Within DFT (PBE), WC-type tantalum(III) nitride (ε_biax = -1.2% in the (0001) plane) is found to have a lowest zone-center optical phonon frequency (negative if imaginary) of 525.9 1/cm.
Within DFT (PBE), zinc silicon nitride (R3m) (ε_biax = +0.8% in the (0001) plane) (remark: without LO-TO splitting) is found to have a highest phonon wavenumber at q = 0 (without LO–TO splitting) of 978 1/cm.
Within DFT (PBEsol), CoSe (P63/mmc) (on the lattice of TiSe) is found to have an electronic density of states near the Fermi level (within about 0.2 eV) of 1.679 states/eV per atom, a mean magnitude of the group velocity on the Fermi surface of 1.683 10⁵ m/s, a spin polarization ratio near the Fermi energy of -54.22 % and a maximum local spin moment of 0.861 Bohr magnetons.
Within DFT (PBE), HgSiN2 (P3m1) (ε_biax = +1.2% in the (11-20) plane) is found to have a strain energy of 3.071 meV per atom and a direction-averaged in-plane stress σ_ip (positive for tension) of 3.115 GPa.
Within DFT (PBE), KNbH3 (Pm-3m) is found to have a volume of 12.6 Å3/atom.
LuInScAlO6 (R3) was studied in WC, where its computed band gap equals 3.48 eV.
PIN (Amm2) was studied in MACE-MPA-0 (machine-learned potential) (remark: without LO-TO splitting), where its highest phonon wavenumber at q = 0 (without LO–TO splitting) equals 698 1/cm.
Within DFT (PBE), a 2D sheet of CoSb2Te4 (remark: doubtful) is found to have an electronic density of states near the Fermi level (within about 0.2 eV) of 0.439 states/eV per atom.
Within LAK, HfZrN2 (C2/m) (remark: doubtful: it includes the strain energy of another functional's geometry) is found to have a ΔH_f of -1.82 eV per atom.
Within DFT (PBE), OsPSb (Pmn21) is found to have a CBM effective mass of 0.65 m_e.
Within DFT-LDA, CuAu-ordered GaAlAs2 (P-4m2) (ε_biax = +2% in the (001) plane) is found to have a computed min. direct gap of 0.800 eV.
MoSeTe (P6_3mc) was studied in rev-vdW-DF2, where its bulk modulus equals 46 GPa.